Computed values

Calculations on Ba1 Co1 O8 Te2 [C2/m, No. 12] with mTASK yield a maximum local spin moment of 2.818 Bohr magnetons. Calculations on indium on the gold site (In_{Au}) (6-fold site) in Au3 Ni3 Te8 [R3̄m, No. 166] (1/6 substitution) with DFT-HSE06 yield a density of states within about 0.4 eV of the Fermi energy of 0.454 states/eV per atom. Calculations on Al2 Co6 Fe3 In1 [Immm, No. 71] with DFT-PBEsol yield a volume per atom of 12 Å³ per atom. With DFT-r2SCAN, we obtain for the (11-20) surface of AgAuAl2O4 [P-6m2] (7.2 Å film) a VBM depth below vacuum of 4.5 eV. Calculations on Co1 Ru2 Si3 Ti3 [Amm2, No. 38] with SevenNet-0 (machine-learned potential) yield an incompressibility of 193 GPa. With DFT-HSE06, we obtain for the (010) surface of RuSbAs [P21/c] (16.1 Å film) a calculated band gap of 0.5 eV. Calculations on Bi2 Ca4 O1 [I4/mmm, No. 139] with DFT-PBEsol yield a hole eff. mass (directional harmonic avg.) of 0.177 mₑ. Calculations on copper on the silicon site (Cu_{Si}) in Ba₃SiO₅ (tribarium silicate) [I4/mcm, No. 140] (1/4 substitution) with AM05+U yield a total spin magnetic moment of the cell of 3.002 Bohr magnetons and a maximum local spin moment of 0.905 Bohr magnetons. With HSE06+D3, we obtain for a 2D slab of In1 S3 Si1 [P3̄1m, No. 162] (3 layers thick) an E_vac − E_CBM of 4.3 eV. Calculations on BaSi [Pnma] with DFT-HSE06 yield a density of states within about 0.2 eV of the Fermi energy of 0.135 states/eV per atom. Calculations on Mo1 Ru1 V1 W1 [F4̄3m, No. 216] with rMS-RPBEl yield a density of states within about 0.4 eV of the Fermi energy of 0.945 states/eV per atom. With HSE03, we obtain for Al2 Ni1 [I4/mmm, No. 139] a density of states within about 0.2 eV of the Fermi energy of 0.327 states/eV per atom. Calculations on Sb substituting for W in TaWS2Se2 [P3m1] (1 in 4) with MS0 (remark: doubtful: it includes the strain energy of another functional's geometry) yield a substitution energy E_sub of 4.0 eV. Calculations on the (101) face of Hf4 In5 Mg1 [P4/mmm, No. 123] (6.1-Å-thick slab) with HISS yield a density of states within about 0.2 eV of the Fermi energy of 0.722 states/eV per atom. With rev-vdW-DF2, we obtain for Se5 Sr4 Te3 [P1, No. 1] (remark: doubtful: the gap is so narrow that the bands may be inverted) a hole eff. mass (directional harmonic avg.) of 1.028 mₑ. With DFT-PBEsol, we obtain for cadmium on the zinc site (Cd_{Zn}) in Bi2 Mn1 O6 Zn1 [R3, No. 146] (1/4 substitution) a total spin magnetic moment of the cell of 12 Bohr magnetons and a maximum local spin moment of 2.469 Bohr magnetons. Calculations on copper on the iron site (Cu_{Fe}) (next to 8 Fe) in D03 Fe₃Ge (with 8.33% copper) with DFT-PBEsol yield a unit cell dimension a of 5.637 Å, an average distance from the dopant site to its 8 nearest neighbors of 2.436 Å and a ΔV/V (per-atom volumes) of 0.298 %. With r2SCAN+SOC, we obtain for zinc on the gallium site (Zn_{Ga}) in Ga1 Rh1 V2 [I4/mmm, No. 139] (1/8 substitution) a substitution energy E_sub of 0.8 eV. Calculations on aluminum on the gallium site (Al_{Ga}) in Ga2 In6 O8 Pt1 [Fm3̄m, No. 225] (1/4 substitution) with DFT-r2SCAN yield a unit cell dimension a of 10.01 Å, an average distance from the dopant site to its 4 nearest neighbors of 1.814 Å and a ΔV/V (per-atom volumes) of -0.585 %. With r2SCAN+rVV10, we obtain for HfGeO4 [P21/c] a hole eff. mass (directional harmonic avg.) of 1.811 mₑ. Calculations on the (100) face of Br1 Sb1 Sr2 [I4₁/amd, No. 141] (9.7-Å-thick slab) with DFT-HSE06 yield an E_vac − E_CBM of 2.1 eV. Calculations on Cd1 Sb2 Sn1 Sr1 [Cmc2₁, No. 36] with PET-OMat-S (machine-learned potential) yield a Debye temperature from elastic constants of 174.8 K. With HSEsol, we obtain for carbon on the oxygen site (C_{O}) in ceria (ceric oxide) [Fm3̄m, No. 225] (with 6.25% carbon) (remark: doubtful) a calculated widest gap in the density of states around EF of 0.987 eV. As measured, undoped CeO2 (Fm-3m) has a band gap of 3.2 eV (bulk). Calculations on bismuth on the magnesium site (Bi_{Mg}) in wurtzite magnesium selenide [P6₃mc, No. 186] (1/24 substitution) with DFT-HSE06 yield a calculated widest gap in the density of states around EF of 1.508 eV, a calculated HOMO-LUMO gap of 1.255 eV, a total spin magnetic moment of the cell of 1 Bohr magnetons and a maximum local spin moment of 0.374 Bohr magnetons. Experiment gives undoped MgSe (zinc blende, F-43m) a band gap of 4.05 eV (300 K). With GAM, we obtain for Ge2 Hf2 Ni1 [C2/m, No. 12] (remark: doubtful: it includes the strain energy of another functional's geometry) a formation energy per atom of -0.7 eV atom⁻¹. With DFT (LDA), we obtain for Co3 Ir1 Ni1 [R3m, No. 160] a net magnetic moment μ of 1.1 μB/atom. With PET-MAD-S 1.6 (machine-learned potential), we obtain for sodium on the tin site (Na_{Sn}) in stannite copper cadmium tin selenide (1/4 substitution) a substitution energy E_sub of 0.6 eV. Calculations on the (100) face of Ba2 Nb1 O6 Tb1 [I4/m, No. 87] (11.9-Å-thick slab) with DFT-PBEsol yield a mean nearest-neighbour (NN) spacing of 2.113 Å, a distance between the top and bottom atomic planes of the slab of 10.91 Å and a shortest interatomic distance d_min of 1.835 Å. With PBEsol+DMFT, we obtain for Pd substituting for Pt in Ir2Pt [P-3m1] (1 in 9) a maximum PM-phase persistent d-shell moment of 0.061 Bohr magnetons and a highest instantaneous on-site magnetic moment of the d electrons of 0.806 Bohr magnetons. With r2SCAN+rVV10, we obtain for zinc on the gallium site (Zn_{Ga}) (9-fold site) in Ga5 Mn1 [I4/mcm, No. 140] (1/20 substitution) (remark: doubtful: it includes the strain energy of another functional's geometry) a substitution energy E_sub of 0.2 eV. Calculations on the (100) face of perovskite calcium ferrate(IV) [Pnma, No. 62] (7.9-Å-thick slab) with PBEsol+DMFT yield a calculated band gap of 0.0 eV. With MACE-MPA-0 (machine-learned potential), we obtain for Cd2 O1 Rb2 Se2 [C2/m, No. 12] an incompressibility of 22 GPa.